At the DD-RSH-CAM level, interstitial Al in α-Si3N4 [P31c] (remark: the guest may have taken a host atom's site) shows a dNN(Al–N) at q = +1 of 1.80 angstrom, a dNN(Al–N) at q = 0 of 1.81 angstrom and a dNN(Al–N) at q = -1 of 1.81 angstrom.
At the r²SCAN+rVV10 level, a single Mo adatom on one layer of pseudomorphic Re on Ru(0001) (remark: this method missed its lab check on metal adatoms; the added element's arrangement is assumed) shows an adsorption energy relative to the free atom (negative = bound) of -5.156 eV.
According to r2SCAN meta-GGA, Os on Rh's site at the coherent twin boundary on (111) in Rh [Fm-3m] (remark: this method missed its lab check) has a change in fault energy per 1% of sites, estimated for a dilute random solid solution of -3.9 mJ/m².
At the r²SCAN on r²SCAN+rVV10 geometries level, a C atom (bonded to O and Co) of intact adsorbed CoCp(CO)2 on clean (100)-oriented TiN surface (at a coverage of 0.86/nm²) (remark: partly dissociated, with a bond stretched by over 18%) shows a ground-state Bader charge of C of 0.79 e, a Bader charge of C with the core hole (hole charge included) of 0.15 e and a number of electrons gained by the adsorbate on core-hole formation from Bader analysis, which overestimates the charge transfer of 0.86.
At the HSE06 hybrid DFT level, Al on Zn's site next to interstitial O in InGaZnO4 [P2/m] (Ga and Zn ordered in rows, charge 0, spin 1/2, about C1 symmetry, nucleus: Zn with 5 O at 2.00 to 2.22 Å, 2.38 Å from the atom with the most spin) (remark: this charge is never the stable one) shows a ⁶⁷Zn electric quadrupole coupling e²qQ/h of -9.56 MHz, a quadrupole asymmetry parameter of 0.80, a Voronoi spin population of the atom of 0.011 electrons, a site-projected net spin of s character (PAW sphere) of -0.002 electrons and a d-projected spin magnetization within the atom's PAW sphere of 0.010 electrons.
According to HSE06 on r²SCAN geometries, an O atom (bonded to 1 In and 3 Zn; 3.21 Å from the defect) at an O vacancy holding two H (charge 0; as two H on metals; the missing O was bonded to 2 In and 2 Zn; nearest metals Zn at 1.9 Å, Zn at 2.3 Å, In at 2.4 Å, In at 2.6 Å and Zn at 2.7 Å) in amorphous In-Zn-O with In:Zn = 1:3 (remark: such values missed their lab check; a learned potential made the glass; includes a lasting rearrangement of the glass) has a ¹⁷O quadrupolar coupling constant C_Q of -1.91 MHz.
According to scalar-relativistic r²SCAN, the lithium–platinum neutral-atom pair in isolation (lowest of the calculated electronic states) has a HOMO energy at 0.9 Å of -4.10 eV, a HOMO energy at 1 Å of -4.34 eV, a HOMO energy at 1.1 Å of -4.68 eV, a HOMO energy at 1.2 Å of -5.03 eV, a HOMO energy at 1.3 Å of -5.31 eV and a HOMO energy at 1.4 Å of -5.39 eV.
According to rev-vdW-DF2, the band of the Hf-O stretch of O bonded to C and Hf (one mode per cell) at the reacting site after the step O-H* + Hf(MeCp)2Me(OMe) → O-Hf(MeCp)2(OMe)* + CH4 on surface-hydroxylated α-Al2O3(0001) with bridge-bonded OH at an areal density of 15.3 nm⁻² (lateral cell size 1.4 nm²) (remark: such values missed their lab check in r2SCAN+rVV10; the product may have lower forms; less sure, as it couples to atoms that were held) has a harmonic frequency of 404 cm⁻¹.
According to RPBE, the coherent interface of Rh(111) with Ru(0001) (CSL-type match of 1:1 surface cells, in-plane rotation 0°, Ru strain -0.6% and -0.6%) (remark: not checked against measurements; an idealized interface) has a work of separation for cleavage within the Rh, with its interfacial layer left attached of 3.48 J m-2.
At the HSE06 on r²SCAN geometries level, an O vacancy holding one H (charge 0; with one electron trapped on metals) in amorphous InGaZnO_x (In/Ga/Zn molar ratio 2/1/2) (remark: not checked against measurements; a learned potential made the glass; such forms are almost never the stable ones; most sites may ionize in a larger cell) shows a standard deviation of the full EPR spectrum due to In, Ga and H hyperfine coupling, averaged over 5 sites of 376.0 mT, a second-moment width √M2 of the whole EPR spectrum from In, Ga and H hyperfine couplings (lowest of 5 sites) of 104.0 mT, a second-moment width √M2 of the whole EPR spectrum from In, Ga and H hyperfine couplings (highest of 5 sites) of 718.4 mT and a 1σ spread over 5 sites in the rms width of the full EPR spectrum due to In, Ga and H hyperfine splittings of 267.4 mT.
At the r²SCAN+rVV10 level, polar orthorhombic (Pca21) HfO2 with Ce on 6.25% of the cation sites ((111) film with εxx = εyy = +2% in the film plane, one Hf30Ce2O64 SQS supercell, homogeneous reversal, former spacer layers carrying the polarization afterwards and former polar layers acting as spacers) (remark: another path to the same state is lower) shows a transition-state cell volume normalised by the number of cation sites of 35.92 Å3 and a calculated energy band gap (at the transition state) of 2.4 eV.
At the B2GP-PLYP-D3(BJ)//ωB97X-D3(BJ) level, the gas-phase dissociative ionization e⁻ + GaMe(OMe)2 → GaMe(OMe) + OCH3⁺ (rearranged) + 2 e⁻ (remark: not checked against measurements) shows a thermochemical threshold at 0 K of 11.08 eV.
According to PBEsol (partly with r²SCAN force constants) + T-matrix and Boltzmann transport, Ga-site As (AsGa) in corundum-type Ga2O3 (charge state +2, free-carrier scattering neglected, defect concentration 1 × 10²⁰ cm⁻³, directionally averaged) (remark: the same calculation in r2SCAN missed its lab check on dopants that give free carriers) has a κL (300 K, defect mass perturbation only) of 15.2 W m-1 K-1.
According to rev-vdW-DF2, O-for-S substitution in suspended single-layer SnS with puckered (phosphorene-like) structure has a stable charge state at midgap Fermi level of 0.00 e.
According to r2SCAN meta-GGA, an extra C atom in amorphous W2N (in one cell, at the highest saddle of the easiest endless path, with nearby atoms W 1.92, W 1.99, W 2.01 Å away, without zero-point energy) (remark: not checked against measurements; the glass itself settled at a site, which makes this unsure; for H in metallic glasses such barriers are mostly above the measured ones; a learned potential made the glass) has an activation energy for diffusion of 2.53 eV.
At the rev-vdW-DF2 level, the reaction W(CO)3* → W(CO)2* + CO* on Si-terminated tetragonal WSi2(112) shows a TS W···C distance (bond cleavage) of 2.30 angstrom, a rigid-slab imaginary frequency at the first-order saddle point, given as a positive number of 75 cm⁻¹, a net Bader charge of the adsorbate at the transition state of -0.43 e and a zero-point energy contribution to the forward activation barrier of -0.04 eV.